Simulation summary

Ni<sub>7</sub>Ag (Fm-3m, cubic) by HSE12 (remark: doubtful: the run may have ended in a false, metastable or unconverged electronic or spin state) -> density of states within about 0.2 eV of the Fermi level 0.281 states/eV per atom, spin polarisation near the Fermi level -17.17 %, largest spin moment on one atom 1.085 μB